DFT results

[r2SCAN+U] YbMnO4 (I4_1/amd, No. 141): DOS at the Fermi level = 0.26 per eV per atom
[DFT (r2SCAN)] Y3Ni2AuIn3 (P-62m): DOS at the Fermi level = 0.57 per eV per atom
[DFT (r2SCAN)] Nb2CrIr9 (P4/mmm, No. 123): DOS at the Fermi level = 0.53 per eV per atom
[DFT (r2SCAN)] Ca5In3 (P-62m, No. 189): DOS at the Fermi level = 0.24 per eV per atom
[DFT (r2SCAN)] VMoRh3 (C2/c): DOS at the Fermi level = 0.94 per eV per atom
[DFT (r2SCAN)] UTl3 (Pm-3m): DOS at the Fermi level = 0.61 per eV per atom
[r2SCAN+rVV10] Y3Te2 (R-3m): DOS at the Fermi level = 0.58 per eV per atom
[DFT (r2SCAN)] Y3Mg2Zn (P4/mmm, No. 123): DOS at the Fermi level = 0.81 per eV per atom